DFT results

* Y6In2N in Fm-3m: r2SCAN CIE 1976 lightness 76, CIELAB red-green coordinate a* 7, CIELAB b* (+ yellow, − blue) 2, C* (CIELAB color) 7
* NbNi4Au in F-43m: r2SCAN CIE 1976 lightness 80, CIELAB red-green coordinate a* 0.00, CIELAB b* (+ yellow, − blue) -2, C* (CIELAB color) 2